Simulation summary

amorphous InGaZnO4 quenched at 3 K/ps, O atom (neighbours Ga at 1.86 Å (which has 4 O), Zn at 2.02 Å (4 O), Zn at 2.08 Å (4 O), Zn at 2.17 Å (4 O); 2.56 Å from the defect) at an O vacancy (charge +2; the missing O was bonded to 1 In and 2 Ga; nearest metals Ga at 2.4 Å, Zn at 2.7 Å, Ga at 2.7 Å, In at 2.8 Å and Zn at 2.8 Å); r²SCAN (remark: such values missed their lab check; a learned potential made the glass); ¹⁷O quadrupolar coupling constant C_Q: 3.15 MHz; electric field gradient asymmetry parameter: 0.66
AlH(CH3)2Cl on the γ-TiAl(110) surface terminated by Al; optB88-vdW//rev-vdW-DF2 (remark: the same calculation in rev-vdW-DF2 missed its lab check; a bond is so stretched that an adsorbate may be little more than its pieces; some starts fell apart, so it may be short-lived); reaction energy to form it from solid aluminum and gaseous CH4, HCl and H2: -1.41 eV
CO2(ads) on Ir(111); r²SCAN+rVV10//rev-vdW-DF2 (remark: the same calculation in rev-vdW-DF2 missed its lab check on binding energies); adsorption Gibbs free energy ΔG_ads(T, p) at T = 200 °C and p = 10 Pa, harmonic approximation: 0.68 eV; adsorption Gibbs free energy ΔG_ads(T, p) at T = 300 °C and p = 10 Pa, harmonic approximation: 0.87 eV; adsorption Gibbs free energy ΔG_ads(T, p) at T = 400 °C and p = 10 Pa, harmonic approximation: 1.05 eV
the reaction AlFI* → AlI* + F* on Al-terminated Al3Ta(110); optB88-vdW//rev-vdW-DF2 (remark: the same calculation in rev-vdW-DF2 missed its lab check); forward activation barrier from the adsorbed reactant: 0.67 eV
one Kr atom on free-standing monolayer h-BN with a four-atom hole (one N and its three neighbours) whose 6 rim atoms are replaced by O; transition-state theory on RPBE-D3(0) on r²SCAN+rVV10 geometries (remark: not checked against measurements; rough, by a factor of ten or more; no tunnelling); log10 of the permeation rate per pore in s⁻¹ from the gas at 1 bar and 25 °C: -33.5; log10 of the permeation rate per pore in s⁻¹ from the gas at 1 bar and 400 °C: -11.6
Ir/TiN/Ir trilayer of fcc Ir(111) and rock-salt TiN(001), the TiN being 2 atomic planes thick, stack listed bottom to top, 16:11:16 surface unit cells, maximum strain 2.4%, twist between close-packed rows of successive crystals 4° then 4°, leads twinned; r²SCAN (remark: this method missed its lab check; an idealized interface); Wad between the TiN and the upper Ir: 1.82 J/m²
Mo (molybdenum) (Im-3m, cubic), substitutional Ir solute on the Mo site at a coherent (112) twin boundary; r²SCAN; Bader charge of Ir at the site nearest the fault plane: -1.36 e; d_min(Ir–X) at the site nearest the fault plane, X = any neighboring atom: 2.738 Å; QTAIM charge of Ir at a site remote from the fault: -1.38 e; nearest-neighbor distance of Ir far from the fault: 2.762 Å; relaxation volume far from the fault: -1.3 Å^3
AlN in the flat-layer P6_3/mmc-type hexagonal structure (planarity imposed), with Zn on 6.25% and Mo on 2.08% of cation sites, stress-free, Al44Zn3MoN48 SQS supercell, one configuration; GGA-PBEsol (remark: not checked against measurements); relative energy with respect to the wurtzite phase: 173.5 meV per formula unit
HCHO adsorbed on bare Co(0001), coverage 1.19 per nm², intact; vdW-DF2; shortest C-Co bond length between adsorbate and surface: 2.03 Å
amorphous mixed oxide of indium, gallium and zinc in the atomic proportions 2:1:1, O atom (of a hydroxyl; neighbours Ga at 1.94 Å (which has 4 O), Zn at 2.19 Å (5 O), Zn at 2.31 Å (4 O); H at 0.973 Å; 0.97 Å from the defect) at interstitial H (charge +1; as a hydroxyl; nearest metals Zn at 2.4 Å, Ga at 2.5 Å, In at 2.7 Å, Zn at 2.8 Å and Ga at 3.1 Å); r²SCAN (remark: not checked against measurements; a learned potential made the glass; without the cell's charged background, about 0.2 eV higher per unit of positive charge; with the core hole its sign may differ); O 1s binding energy shift in the initial-state approximation, relative to the O mean in the pristine film: 1.16 eV; defect-induced initial-state shift in the O 1s binding energy of the same atom: 1.24 eV
initially bare Si(100), with buckled dimers (p(2×2)), after adsorbing 1.7 HF per nm², reaction HF(g) → HF(surface, split or whole), 1.18 nm² cell; RPA@PBEsol//r²SCAN+rVV10 (remark: r2SCAN+rVV10 missed its lab check on metals); ΔEr averaged over coverage from 0 to this value: -2.93 eV
4H-SiC (P63mc) with Al on 1.56% of the C sites (7.6×10²⁰ cm⁻³), periodic array of neutral dopants, site beside 4 Si (hexagonal), at the undoped r2SCAN lattice, site symmetry 3m, no spin-orbit coupling; HSE06 on r²SCAN geometries (remark: not checked against measurements; another form is close in energy, and other methods may prefer it); computed mean energy of the lowest minority-spin impurity band in the gap (above the valence band edge): 1.08 eV; computed bottom of the lowest minority-spin impurity band in the gap (above the valence band edge): 1.04 eV; computed top of the lowest minority-spin impurity band in the gap (above the valence band edge): 1.09 eV; lowest in-gap impurity-band occupancy (minority spin): 100 %; share on Al of the lowest minority-spin impurity band in the gap: 20 %; weight of the lowest minority-spin in-gap impurity band on the atoms neighboring Al: 31 %
splitting of NbO(OH)2-ONbO(OH)2 (Nb2O5 model cluster) at the Nb–O bond by H2O2 (its O–O bond remaining unbroken) under aqueous conditions, plus 3 explicit H2O, etchant conc. 1 M, route beginning with attachment of the incoming group to the metal; ωB97M-V/SMD//B3LYP-D4 (remark: this method missed its lab check; the metal has fewer neighbors than in many solids, so may react far more easily than its film; the metal may hold too few waters; ωB97M-V's barriers on metals are below measured ones; forms with a further bridge, which can be much lower, were left out); gas-phase electronic contribution to the activation free energy at 25 °C: 12.1 kJ/mol; continuum solvation component of the Gibbs free energy barrier at 25 °C: 7.0 kJ/mol; zero-point correction to the Gibbs free energy barrier at 25 °C: -10.7 kJ/mol; thermal enthalpy contribution to ΔG‡ at 25 °C: -0.5 kJ/mol; -TΔS term in the Gibbs free energy barrier at 25 °C: 0.4 kJ/mol
titanium aluminum carbide (Ti2AlC) (P63/mmc, hexagonal); RPBE on rescaled r²SCAN geometries; formation enthalpy: -0.7 eV per atom
the reaction SiHCH3* → SiCH3* + H* on Si-terminated tetragonal WSi2(112); r²SCAN+rVV10//rev-vdW-DF2 (remark: the same calculation in rev-vdW-DF2 missed its lab check; the barrier may be too low, as DFT didn't follow the whole path); forward activation barrier from the adsorbed reactant: 0.58 eV
Si-N cleavage reaction in the SiN_x wet etch by aqueous H3PO4 (model cluster Si(NH2)2F-NHSiH3), 2 extra explicit H2O, [etchant] = 1 M, associative pathway; ωB97M-V/SMD//B3LYP-D4 (remark: this method missed its lab check); IM3 adduct electronic energy (vs. free reactants): -145.5 kJ/mol; electronic energy of TS4 (H transfer) relative to the separated reactants: -142.3 kJ/mol; electronic energy of the fourth intermediate (an adduct) with respect to the isolated reactants: -150.9 kJ/mol; electronic energy of the fifth transition state relative to the separated reactants (H transfer): -145.0 kJ/mol; ΔE_elec of the adduct Int5 relative to infinitely separated reactants: -183.1 kJ/mol; electronic energy of the sixth transition state relative to the separated reactants (Si-N breaks): -145.8 kJ/mol
La_i in amorphous La2O3, charge +3 e, most stable site in each amorphous cell, cell-averaged; r²SCAN (remark: this method missed its lab check; a learned potential made the glass); NN distance around La: 2.34 Å
alpha-titanium (P63/mmc, hexagonal), substitutional molybdenum atom; r²SCAN (remark: the same calculation in PBEsol missed its lab check); V_rel: -2.2 Å^3; strain derivative of the formation energy under tensile biaxial strain in the (001) plane: 12 meV/%; rate of change of the formation energy with uniaxial-stress tensile strain along [100], lowest value over orientations: -49 meV/%; strain derivative of the defect formation energy for uniaxial stress along [100] (tensile strain positive), maximum over defect orientations: 30 meV/%
pair of neutral Ni and Zn atoms in vacuum, lowest-energy state found, ratio of the interatomic potential to the unscreened nuclear repulsion; scalar-relativistic r²SCAN (remark: not checked against measurements); interatomic screening function at 0.25 Å separation: 0.182; interatomic screening function at 0.3 Å separation: 0.142; interatomic screening function at 0.35 Å separation: 0.113; interatomic screening function at 0.4 Å separation: 0.0870; interatomic screening function at 0.45 Å separation: 0.0672; interatomic screening function at 0.5 Å separation: 0.0527
180° ferroelectric domain wall lying in the (10-10) plane of wurtzite Zn0.917Cd0.083O, inversion boundary IDB* with zigzag structure, one sample of random alloy disorder on 216 sites; LDA on r²SCAN+rVV10 geometries (remark: not checked against measurements); EDW: 169 mJ/m²; average domain wall migration barrier per unit area for a one-step advance of a flat wall: 264 mJ/m²
m-ZrO2(-111) hydroxylated with 4.5 bridging OH nm⁻², reaction HfCp(OMe)3 → Hf(C5H5)(OMe)2* + OMe* (with one of the surface's OH pulled off it and onto the Hf; HfCp(OMe)3 = (cyclopentadienyl)trimethoxohafnium), surface cell area 1.33 nm²; r²SCAN+rVV10 (remark: this method missed its lab check on barriers; includes a rearrangement of the surface); activation energy from the adsorbed state: 1.19 eV
chlorinated monoclinic HfO2(-111), with 9.2 Cl per nm², reaction Hf* + 4 Cl* + CH3OH(g) → Hf vacancy + HfCl3(OCH3)(g) + HCl(g) at a top Hf atom (originally bonded to 4 O and 3 Cl), 1.31 nm² cell; rev-vdW-DF2//r²SCAN+rVV10 (remark: r2SCAN+rVV10 missed its lab check on which materials etch; includes the strain of a crowded layer; may include a rearrangement of the surface); total reaction energy per atom removed: 0.80 eV
CH2-bridged OSG (SiCOH) with CH2 at 25% of the bridging sites (modeled as Si32C16O48H32), one HF molecule; r²SCAN+rVV10 (remark: not checked against measurements; the glass is a bond-switching model); median activation energy of permeability for 5 model cells (peak of the lowest-barrier path across the glass, gas-phase reference): -0.16 eV; zero-point-corrected permeation barrier (maximum along the most favorable pathway through the glass, referenced to the isolated gas-phase species, median of 5 simulation cells): -0.11 eV; median migration energy Em of 5 model cells (deepest site to the peak of the lowest-barrier path across the glass): 0.44 eV; median ZPE-corrected diffusion barrier over 5 cells, from the most stable site to the highest point of the easiest path through the amorphous network: 0.41 eV
CrB-type zirconium monosilicide, relaxed using the r2SCAN functional, c the shortest axis and b the longest; GGA-PBEsol; specific Sharvin conductance, (111) plane: 0.315 ×10¹⁵ S/m²
product complex of the gas-phase reaction HfCp2Cl2 + Si(OH)(NH2)3 → Hf(OSi(NH2)3)CpCl2 + CpH, singlet; second reactant: a molecular model of a silanol on nitride; surface modeled: silicon nitride; PBE0-D3(BJ)//ωB97X-D3(BJ) (remark: not checked against measurements); ΔH_298 with respect to the isolated reactants: -49.5 kJ/mol
amorphous mixed oxide of indium, gallium and zinc in the atomic proportions 3:2:1, O atom (bonded to 3 In at 2.09 to 2.17 Å), pristine, quenched model 1; HSE06 on r²SCAN geometries (remark: such values missed their lab check; a learned potential made the glass); ¹⁷O quadrupolar coupling constant C_Q: 3.71 MHz
amorphous TiSi2O6, one H2 molecule; rev-vdW-DF2 on r²SCAN+rVV10 geometries (remark: not checked against measurements; a learned potential made the glass); median activation energy of permeability for 5 model cells (peak of the lowest-barrier path across the glass, gas-phase reference): 0.43 eV
polar orthorhombic (Pca2_1) HfO2, Sn on 3.12% of cation sites, uncompensated O vacancies on 1.56% of O sites, stress-free, Hf31SnO63 SQS supercell, one configuration; r²SCAN+rVV10; average Z*_Born(Sn): 3.45 e; average Z*_Born(Hf): 5.21 e; average Z*_Born(O): -2.62 e
Pb2ZrTiO6 (PZT 50/50) (R3m, rhombohedral), molybdenum substituting for zirconium; DD-RSH-CAM (remark: the carriers may be the host's own; a charge may not be stable); lowest stable defect charge state: -3 e
Si(OEt)4 adsorbed on β-Si3N4(0001) with 6.0 NH2 and 6.0 NH per nm², 0.67 intact molecules per nm²; HSE06-D3//r²SCAN+rVV10 (remark: not checked against measurements); binding energy to the surface (negative if bound): -0.89 eV
amorphous In-Zn oxide (In:Zn = 1:3), In atom (bonded to 5 O; 3.69 Å from the defect) (the lower in shift of 2 such) at an O vacancy holding one H (charge -1; as H on metal; the missing O was bonded to 1 In and 3 Zn; nearest metals Zn at 1.5 Å, Zn at 1.7 Å, Zn at 1.8 Å, Zn at 2.6 Å and Zn at 2.9 Å); r²SCAN (remark: not checked against measurements; a learned potential made the glass; metals trap two of the electrons, and in HSE06 such forms are almost never as stable as charge +1; without the cell's charged background, about 0.2 eV higher per unit of positive charge; with the core hole its sign may differ); In 1s binding energy shift in the initial-state approximation, relative to the In mean in the pristine film: -0.32 eV; defect-induced initial-state shift in the In 1s binding energy of the same atom: 0.11 eV
Mo(C6H6)2 adsorbate on Mo3Si(110), Si-terminated; detailed balance with unit sticking on optB88-vdW//rev-vdW-DF2 (remark: the same calculation in rev-vdW-DF2 missed its lab check on binding energies); common logarithm of the desorption rate coefficient k_des in s⁻¹ at 200 °C: 5.4; common logarithm of the desorption rate coefficient k_des in s⁻¹ at 300 °C: 7.2; common logarithm of the desorption rate coefficient k_des in s⁻¹ at 400 °C: 8.5